Calculations on hexagonal Mg3BN3 (+1% biaxial strain in the (11-20) plane) with r²SCAN+rVV10 yield a computed band gap of 1.81 eV.

Calculations on LiV3 (No. 65) with r2SCAN yield a density of states within about 0.2 eV of the Fermi level of 0.952 states/eV per atom, a mean Fermi velocity of 3.140 10⁵ m/s, a Drude plasma energy (mean over directions) of 4.949 eV and a resistivity times mean free path, ρλ (mean over directions) of 8.040 10⁻¹⁶ Ω m².